Compound & Symmetry & Method & Hole effective mass (harmonic mean over directions) [m_e] \\
\hline
K$_{2}$Na$_{2}$TiTe$_{4}$ & C222 & LDA & 0.890 \\
Ag3TaSSe3 & R3m & BLYP & 0.687 \\